Simulation summary

crystal; symmetry; case; theory; remark; result; experimental value
Ca-Y-Pt compound Ca₃YPt₄; #139; -; PET-OMAD-S (machine-learned potential); -; formation energy per atom -0.91 eV per atom; -
AuCoO2; P63/mmc; -2.25% uniaxial strain along [0001], other dimensions held; HSE06 hybrid DFT; -; "calculated direct band gap 2.315 eV; E(ε) − E(0) 9.220 meV per atom; uniaxial stress (+ tensile, − compressive) -12.39 GPa"; -
Lu₃Se₂S; #71; -; r2SCAN meta-GGA; -; mean atomic volume 21.3 Å³/atom; -
SeO₂; #135; -; GW (G0W0@r2SCAN); -; "strong optical absorption onset E_onset at 10 μm⁻¹ 5.803 eV; R(589 nm) 10.80 %; real part of the complex refractive index at 589 nm 1.979; extinction coefficient k at 589 nm 0.000; real part of the complex refractive index at 193 nm 2.897; extinction coefficient k at 193 nm 0.829"; refractive index 1.76 (at 589 nm)
W-Cu compound WCu₇; #139; -; r2SCAN meta-GGA; -; "crystal density 10.77 g/cm³; average nearest-neighbor distance 2.490 Å; cell parameter a 4.155 Å; cell length c 11.23 Å; average Cu-site bond length (12 nearest neighbors) 2.626 Å"; -
gold bismuth telluride AuBiTe; #15; (001) in-plane biaxial strain of +0.8%; r2SCAN+D3(BJ)-ATM; doubtful: the gap is so narrow that the bands may be crossed or inverted; calculated E_gap 0.12 eV; -
rock-salt NiO; -; moments aligned ferromagnetically; DFT-LDA; doubtful: it includes the strain energy of another functional's geometry; formation energy per atom -0.77 eV per atom; NiO (Fm-3m): formation enthalpy -57.5 kcal/mol (298 K)
M'-type LuTaO₄; -; +1.5% (010) biaxial strain, out-of-plane dimension fixed; DFT (PBEsol); -; calculated E_gap 3.97 eV; -
manganese iron selenide MnFe₃Se₄; #111; -; PBEsol+DMFT; -; calculated E_gap 0.00 eV; -
Sr5LaN4; C2/m; -; r2SCAN meta-GGA; -; formation energy per atom -0.82 eV per atom; -
In₄Ga₂Te₃Se₃; #156; (0001) in-plane biaxial strain of -2.4%; r2SCAN+D3(BJ); -; mean atomic volume 29.9 Å³/atom; -
cinnabar (HgS); #154; (112̄0) in-plane biaxial strain of -1.5%; HSE06+D3; doubtful: two programs disagree under rev-vdW-DF2; calculated E_gap 2.48 eV; unstrained HgS (red HgS, P3121): band gap 2.1 eV
barium palladium nickel antimonide Ba₂PdNiSb₂; #187; -; v2-sregTM; -; calculated E_gap 0.00 eV; -
vysotskite (PdS); P42/m; +1.2% uniaxial strain along [100]; BEEF-vdW; -; "E(ε) − E(0) 0.684 meV per atom; uniaxial stress (+ tensile, − compressive) 1.077 GPa"; -
Cr3Al4; I4/mmm; -0.8% biaxial strain in the (001) plane; DFT (PBEsol); -; "E(ε) − E(0) 1.314 meV per atom; average of the two in-plane principal stresses (tension taken as positive) -1.926 GPa"; -
LaAuO3; Ama2; -; optB88-vdW; doubtful; average electron effective mass 2.90 m_0; -